Calculated properties

1. Sn2SeTe, sheet, +3% biaxial strain in its plane: DFT (r2SCAN) mean NN distance 2.783 angstrom, z_max − z_min of the atomic positions 3.054 angstrom, minimum first-shell distance around Sn 2.670 angstrom, longest Sn–neighbour distance in the first coordination sphere 3.477 angstrom
2. In2BrI in No. 8, +2% biaxial strain in the (001) plane, other dimensions held: DFT (LDA) mean NN distance 3.077 angstrom, minimum first-shell distance around Br 2.985 angstrom, longest Br–neighbour distance in the first coordination sphere 3.322 angstrom